Simulation summary

VMo2WSO7 [Cm, #8] by PBE+D3(BJ) => volume per atom 12.2 Å3/atom
In2AlN2As [Imm2] by PET-MAD-S 1.6 (machine-learned potential) => volume per atom 17.3 Å3/atom
BiPtY [F-43m, #216] by GGA-PBE => volume per atom 25.5 Å3/atom
PbSiGe2 [P1, #1], P1 ordering, 58% unlike pairs by GGA-PBE => volume per atom 27.1 Å3/atom
SnAl2SrO6 [R32, #155], at a pressure of 7.5 GPa by GGA-PBEsol => volume per atom 10.0 Å3/atom
TiHfMg4O8 [P2221, #17] by r²SCAN => volume per atom 11.1 Å3/atom
TiHfN2 [C2/m, #12] by MACE-MPA-0 (machine-learned potential) => volume per atom 10.8 Å3/atom
ZrTiCl8 [P2], +1% biaxial strain in the (001) plane by CHGNet 0.3.0+D3(BJ) (machine-learned potential) => volume per atom 25.2 Å3/atom
W2S3Se [P3m1, #156] by LDA => volume per atom 17.7 Å3/atom
NiFe2 [P-3m1, #164], (10-10) in-plane biaxial strain of +1.5% by PET-OMat-S (machine-learned potential) => volume per atom 11.6 Å3/atom
VHfO4 [P-4m2, #115] by LDA => volume per atom 9.7 Å3/atom
Sn4Ge3Si5 [Cm] by GGA-PBEsol => volume per atom 26.6 Å3/atom